Computed values

r²SCAN+rVV10 run on clean Mo(110), band of the N-H stretch of NH bonded to three Mo (one mode per cell) at the reacting site after the step NH2* → NH* + H* (earlier: NH2 is adsorbed alone), 1.1 nm² surface cell (remark: the product may have lower forms) finished: mean length of the bonds involved in the stretch = 1.019 Å, interatomic force constant along the bond axis, from the Cartesian Hessian = 40.4 eV/Å²